{"formula": "H-terminated Si(110) (one H per surface Si atom)", "case": "recoil ejection of H from the surface, H knocked outward at 0° to the surface normal, no atom higher, 1 H-Si bond to the substrate, 1.25 nm² supercell at 0 K", "xc": "HSE06 on r2SCAN geometries", "remark": "the same calculation in r2SCAN missed its lab check on differences between elements' cohesive energies", "unrelaxed removal energy of neutral H (all atoms fixed) [eV]": 3.48}